Simulation summary

Task: estimate the DFT-PBEsol result for TaH₂ (space group Fm3̄m).
Answer: ξ_clean 102 nm, λ⟨ω²⟩ 1449 meV², Fermi-surface variation of the superconducting energy gap Δ 33 %, λ_L (clean limit) 40 nm and Allen–Dynes logarithmic average frequency 15.1 meV

Q: What does DFT-PBEsol give for La₃BiN (space group Pm3̄m)?
A: The ξ_clean is 84 nm, the λ⟨ω²⟩ is 188 meV², the Fermi-surface variation of the superconducting energy gap Δ is 39 %, the λ_L (clean limit) is 54 nm and the Allen–Dynes logarithmic average frequency is 9.3 meV.

Task: estimate the DFT-PBEsol result for LiSn (space group P2/m).
Answer: ξ_clean 1280 nm, λ⟨ω²⟩ 128 meV², λ_L (clean limit) 35 nm and Allen–Dynes logarithmic average frequency 11.2 meV

Q: What does DFT-PBEsol give for TcIr₇ (space group Fm3̄m)?
A: The ξ_clean is 741 nm, the λ⟨ω²⟩ is 176 meV², the λ_L (clean limit) is 28 nm and the Allen–Dynes logarithmic average frequency is 19.1 meV.

Q: What does DFT-PBEsol give for Ac₃Sn (space group Pm3̄m)?
A: The ξ_clean is 130 nm, the λ⟨ω²⟩ is 51 meV², the Fermi-surface variation of the superconducting energy gap Δ is 24 %, the λ_L (clean limit) is 59 nm and the Allen–Dynes logarithmic average frequency is 7.5 meV.

Q: What does DFT-PBEsol give for LaRhSi₃ (space group I4mm)?
A: The ξ_clean is 595 nm, the λ⟨ω²⟩ is 332 meV², the Fermi-surface variation of the superconducting energy gap Δ is 56 %, the λ_L (clean limit) is 57 nm and the Allen–Dynes logarithmic average frequency is 22.0 meV.

Task: estimate the DFT-PBEsol result for B32 LiCd.
Answer: ξ_clean 5965 nm, λ⟨ω²⟩ 163 meV², λ_L (clean limit) 32 nm and Allen–Dynes logarithmic average frequency 11.5 meV

Task: estimate the DFT-PBEsol result for LaAuSb₂ (space group P4/nmm).
Answer: ξ_clean 759 nm, λ⟨ω²⟩ 66 meV², Fermi-surface variation of the superconducting energy gap Δ 110 %, λ_L (clean limit) 55 nm and Allen–Dynes logarithmic average frequency 9.1 meV